Crystal, Symmetry, System, Functional, Remark, Result, experiment
hexagonal Ni6PGa2, P-62m, -, PET-OMat-S (machine-learned potential), -, C44 94.34 GPa; highest zone-center phonon frequency of the computed cell 428.3 1/cm, -
monoclinic ordered Si0.5Ge0.5O2, P21, -, DFT-PBEsol, -, average volume per atom 15.6 A^3/atom, -
monoclinic GeSiN2O, Cm, "neutral Ge vacancy, 30-atom cell", DFT-PBEsol, -, calculated maximum bandgap in the neighbourhood of the Fermi energy 2.727 eV; calculated HOMO-LUMO energy gap ΔEHL 0.101 eV, -
Bi2InSbTe6, -, "neutral Sb antisite on the Bi site (site 1 of 2) in a sheet, 20-atom cell, from the pure elements", PBE+D3, doubtful: it includes the strain energy of another functional's geometry, energy of formation 0.21 eV, -
trigonal ordered HfSe0.5S1.5, P-3m1, -, r2SCAN+D3(BJ), -, ΔHf -1.80 eV atom⁻¹, -
rhombohedral CdGeN2 (cadmium germanium nitride), R3m, -, SevenNet-l3i5 (machine-learned potential), -, lowest zone-centre optic mode frequency (negative when imaginary) 89.64 1/cm, -
hexagonal TaTiB4, P6/mmm, "neutral Ti vacancy, 24-atom cell", DFT-PBEsol, -, DOS near EF (about ±0.4 eV) 0.158 states/eV per atom, -
cubic K3BiO3, P213, "Cd atom occupying a Bi lattice site, 1 in 4", PBE+D3(BJ), -, total spin magnetic moment of the cell 1 Bohr magnetons; maximum atom-resolved spin moment 0.279 Bohr magnetons, -
trigonal PtCu5, P-3m1, -, DFT-r2SCAN, -, DOS near EF (about ±0.4 eV) 0.307 states/eV per atom, -
Au (gold), -, "(1 1 1) surface plane, 14.1 Å film", DFT-PBEsol, -, γ_surf 0.99 J/m², "Au (fcc, Fm-3m): mean surface energy = 1.4 J/m² (solid surface tension)"
rhombohedral Ca2NI(11-20) surface, R-3m, 3.8 Å film, HSE06@PBE, -, calculated min. direct gap 2.270 eV, -
GaSe, P-6m2, "sheet, 4 layers", PBE+D3(BJ), -, average nearest-neighbor distance 2.461 angstrom; geometric thickness (center to center of the outermost atoms) 28.61 angstrom; average spacing between adjacent layers 7.932 angstrom, -